- low-density amorphous InGaZnO₄ (4.75 g/cm³), Ga atom (bonded to 4 O at 1.82 to 1.87 Å) (the lower in coupling of 2 such), defect-free, melt-quenched sample 5: r²SCAN with semicore states (remark: such values missed their lab check; a learned potential made the glass) quadrupole coupling C_Q of ⁷¹Ga -13.8 MHz
- amorphous Ga2O3, Ga atom (bonded to 5 O; to 4 O without the defect; 2.57 Å from the defect) at interstitial H (charge -1; as H on metal; nearest metals Ga at 1.6 Å, Ga at 2.5 Å, Ga at 2.6 Å, Ga at 2.8 Å and Ga at 3.7 Å): DFT (r2SCAN) (remark: such values missed their lab check; a learned potential made the glass; usually not the lowest form at this charge; includes a lasting rearrangement of the glass) quadrupole coupling C_Q of ⁷¹Ga 12.8 MHz, field-gradient asymmetry η 0.19
- amorphous oxide with a metal composition of In:Ga:Zn = 1:3:2, Ga atom (bonded to 4 O; 2.83 Å from the defect) at an O vacancy (charge +2; the missing O was bonded to 3 Ga; nearest metals Ga at 2.3 Å, Ga at 2.6 Å, Ga at 2.8 Å, Ga at 2.8 Å and Zn at 2.9 Å): HSE06 on r²SCAN geometries (remark: such values missed their lab check; a learned potential made the glass) quadrupole coupling C_Q of ⁷¹Ga 26.7 MHz